DFT results

* Pca2_1 ZrO$_{2}$ (100) slab in vacuum (6 cation layers), polar axis [001], bare (1×2) slab, 2 Sm on Zr sites and 1 oxygen vacancy per 51 Å², dopants in the topmost cation layer: r2SCAN+rVV10 (remark: this method missed its lab check; the doped film is only metastable; the doped film is only metastable with the dopants in the middle; includes a rearrangement of a face with the dopants in the middle) segregation energy relative to the film centre, negative if favourable -0.713 eV per Sm